Q: What does DFT-PBEsol give for a neutral lithium-on-niobium antisite defect (site 3 of 3) in orthorhombic LiNb4O6 [Pmmm, orthorhombic] (33-site supercell, all Δμ = 0 relative to the elemental phases)?
A: The formation energy is 1.38 eV.

Q: What does DFT-HSE06 give for a neutral Al-on-Pt antisite (site 2 of 3) in Y2Pt4Al3Ge [P-4m2] (30-atom cell, from the pure elements) (remark: doubtful: it includes the strain energy of another functional's geometry)?
A: The formation energy is 1.69 eV.

Task: estimate the SevenNet-l3i5 (machine-learned potential) result for a neutral cadmium vacancy defect (site 4 of 4) in rhombohedral Cd4ZnSSe4 [R3m, rhombohedral] (30-site supercell, all Δμ = 0 relative to the elemental phases).
Answer: formation energy 3.31 eV

Task: estimate the PET-OMat-S (machine-learned potential) result for the neutral carbon interstitial in tetragonal ScCoNiGe2 [I-4m2, tetragonal] (25-site supercell, all Δμ = 0 relative to the elemental phases).
Answer: formation energy 2.25 eV

Task: estimate the DFT-PBEsol result for a neutral As vacancy in BaGeAs2O8 [C2/m] (36-atom cell, from the pure elements) (remark: doubtful: two programs disagree under PBEsol).
Answer: formation energy 8.55 eV

Q: What does DFT-HSE06 give for a neutral Pd-on-Al antisite (12-fold site) in YPdAl5 [P4/mmm] (28-atom cell, from the pure elements) (remark: doubtful: it includes the strain energy of another functional's geometry)?
A: The formation energy is -1.62 eV.

Q: What does DFT-PBEsol give for a neutral copper interstitial in orthorhombic copper indium telluride (CuInTe2) [Pmn21, orthorhombic] (32-site supercell, all Δμ = 0 relative to the elemental phases)?
A: The formation energy is 0.95 eV.

Q: What does DFT-r2SCAN give for a neutral sulfur vacancy defect (next to 2 Cd and 2 Hg) in tetragonal CdHg2S3 [I-4m2, tetragonal] (30-site supercell, all Δμ = 0 relative to the elemental phases)?
A: The formation energy is 1.91 eV.

Q: What does r2SCAN+D3(BJ) give for a neutral gallium-on-aluminum antisite defect in orthorhombic Ga2AlN3 [C2221, orthorhombic] (48-site supercell, all Δμ = 0 relative to the elemental phases)?
A: The formation energy is 1.93 eV.

Q: What does MACE-MPA-0 (machine-learned potential) give for a neutral Ga-on-Ti antisite in HfTiNi2Cu2Ga2 [P-4m2] (32-atom cell, from the pure elements)?
A: The formation energy is 1.20 eV.

Q: What does vdW-DF-cx give for a neutral silver vacancy defect (site 3 of 3) in tetragonal Ag6TaNbS8 [P-4m2, tetragonal] (32-site supercell, all Δμ = 0 relative to the elemental phases) (remark: doubtful: it includes the strain energy of another functional's geometry)?
A: The formation energy is 0.91 eV.

Task: estimate the DFT-r2SCAN result for the neutral fluorine interstitial in tetragonal SnGe9Si2 [P-4m2, tetragonal] (48-site supercell, all Δμ = 0 relative to the elemental phases).
Answer: formation energy -1.99 eV

Task: estimate the DFT-HSE06 result for a neutral boron interstitial in rhombohedral Mg2Ni3B [R-3m, rhombohedral] (24-site supercell, all Δμ = 0 relative to the elemental phases) (remark: doubtful: it includes the strain energy of another functional's geometry).
Answer: formation energy 0.54 eV

Q: What does PET-MAD-S 1.6 (machine-learned potential) give for the neutral fluorine interstitial in monoclinic Cd6SSe3Te2 [Cm, monoclinic] (24-site supercell, all Δμ = 0 relative to the elemental phases)?
A: The formation energy is -2.38 eV.

Q: What does PET-OMat-S (machine-learned potential) give for a neutral Y vacancy (site 2 of 2) in Y6SiTe3S2 [C2/m] (36-atom cell, from the pure elements)?
A: The formation energy is 1.89 eV.

Task: estimate the SevenNet-0 (machine-learned potential) result for a neutral niobium vacancy defect in orthorhombic LiNb2O4 [Pnnm, orthorhombic] (28-site supercell, all Δμ = 0 relative to the elemental phases).
Answer: formation energy 3.79 eV